DFT results

dipotassium disulfide (K₂S₂) (space group P-62m, hexagonal) by HSE06 -> theoretical minimum direct band gap 2.95 eV
Ba₂SiTe₄ (space group P2₁/m, monoclinic) by r2SCAN -> ε_elec from r2SCAN 6.89
Ru3PdAl4 (space group Pmmm), (001) surface by the study of adsorption in HSE06+D4 (starting from r²SCAN's structures) -> adsorption energy ΔE_H calculated with HSE06+D4 -1.01 eV, E_ads of CO (HSE06+D4) -2.61 eV, hydrogen adsorption energy minus CO adsorption energy from HSE06 with the D4 dispersion correction 1.60 eV
lead magnesium scandium oxide (PbMg₇Sc₁₆O₃₂) (space group P-43m, cubic) by r²SCAN0 -> formation energy from the elements -3.55 eV per atom